Calculated properties

According to DFT (LDA), a (110)-oriented tetragonal TiPt$_{2}$Cu surface (No. 123) (9.1 Å thick film) has a WF of 5.08 eV. At the DFT-PBEsol level, Hf substituting for Sc in Mg7Sc (Fm-3m) (1 in 8) shows a DOS near E$_{F}$ (about ±0.4 eV) of 0.735 states/eV per atom. According to DFT (r2SCAN), triclinic LiCdBO$_{3}$ (No. 2) has a calculated E$_{gap}$ of 3.10 eV. At the vdW-DF-cx level, cubic Hf$_{3}$Zn$_{3}$N (No. 227) shows a DOS near E$_{F}$ (about ±0.4 eV) of 0.589 states/eV per atom. At the DFT (r2SCAN) level, tetragonal CaIn$_{2}$S$_{4}$ (No. 97) shows an effective mass of electrons of 0.30 m0. At the DFT (r2SCAN) level, Au substituting for Sn ($\mathrm{Au_{Sn}}$) in NiAs-type PtSn (No. 194) (1-in-16 replacement) shows a DOS near E$_{F}$ (about ±0.4 eV) of 0.346 states/eV per atom. At the hybrid DFT (HSE06) level, Se substituting for Sb ($\mathrm{Se_{Sb}}$) in tetragonal RaCdSbF (No. 129) (1-in-8 replacement) (remark: doubtful) shows a substitution energy of -0.26 eV. At the DFT (LDA) level, a (101)-oriented tetragonal GeSi$_{2}$ surface (No. 141) (15.2 Å thick hydrogen-passivated film) shows a VBM depth below vacuum of 4.61 eV. According to hybrid DFT (HSE06), Sb substituting for Si ($\mathrm{Sb_{Si}}$) (next to 6 Ni, 1 Ru and 6 Si) in rhombohedral RuNi$_{3}$Si$_{4}$ (No. 146) (1-in-16 replacement) has a substitution energy of 2.18 eV. According to r²SCAN+rVV10, the (001) surface of CrRu3 (Pmmn) (4.6 Å film) has a surface energy σ of 3.14 J m-2. According to MACE-MPA-0+D3(BJ) (machine-learned potential), In3GaSe3S (Cm) has a volume of 28.2 Å^3/atom. At the rev-vdW-DF2 level, the (100) surface of Cd4SnS5 (I4/mmm) (7.7 Å film) shows a CBM depth below vacuum of 4.68 eV. At the DFT-PBEsol level, neutral antisite Ag on the Pd sublattice ($\mathrm{Ag_{Pd}}$) (site 2 of 4) in tetragonal NbPd$_{9}$Ag$_{2}$ (No. 123) (cell size N$_{atoms}$ = 24) shows a DOS near E$_{F}$ (about ±0.4 eV) of 0.769 states/eV per atom. According to DFT (r2SCAN), neutral antisite Ca on the Pd sublattice ($\mathrm{Ca_{Pd}}$) in rhombohedral CaPdCuGa (No. 160) (pure-element reservoirs, 32-atom supercell) has an energy of formation of 1.53 eV. At the r²SCAN+D3(BJ) level, the (010) surface of NaC (Immm) (8.1 Å film) shows a calculated smallest direct gap of 3.532 eV. At the AK13 level, a neutral Ni interstitial in Ba4NiO6 (R-3c) (44-atom cell) shows a calculated largest eigenvalue gap in the neighborhood of the Fermi level of 1.050 eV and a calculated gap between the highest occupied and lowest unoccupied levels of 1.050 eV. At the DFT (r2SCAN) level, a (100)-oriented tetragonal LaRhPdSi$_{2}$ surface (No. 119) (6.2 Å thick film) shows a WF of 3.78 eV. According to DFT (r2SCAN), SrPtPd2As (C2/m) has a DOS near E$_{F}$ (about ±0.4 eV) of 0.441 states/eV per atom. At the r²SCANh level, Re substituting for Ru in NaLa2RuO6 (P21/c) (1 in 4) (remark: not the ground state) shows a calculated gap between the highest occupied and lowest unoccupied levels of 0.843 eV, a total magnetic moment per cell of 7 μ_B and a largest on-site spin moment of 1.825 μ_B. At the hybrid DFT (HSE06) level, Ge substituting for As ($\mathrm{Ge_{As}}$) (next to 6 Zr) in trigonal HfZr$_{3}$Sb$_{2}$As$_{2}$ (No. 156) (1-in-8 replacement) shows a substitution energy of 0.96 eV. At the DFT-PBEsol level, orthorhombic AuAl (No. 63) shows a DOS near E$_{F}$ (about ±0.4 eV) of 0.252 states/eV per atom. According to HISS, Si substituting for Ga ($\mathrm{Si_{Ga}}$) in trigonal BaSrPd$_{2}$Ga$_{2}$ (No. 164) (1-in-8 replacement) has a DOS near E$_{F}$ (about ±0.4 eV) of 0.593 states/eV per atom. According to r²SCAN+rVV10, Ga substituting for B in CuBSSe (I212121) (1 in 10) has a calculated largest eigenvalue gap in the neighborhood of the Fermi level of 1.827 eV and a calculated gap between the highest occupied and lowest unoccupied levels of 1.827 eV. According to DFT-PBEsol, a (11$\bar{2}$0)-oriented hexagonal MoRu$_{4}$Co surface (No. 187) (6.7 Å thick film) has a net magnetization of 0.28 μB per atom.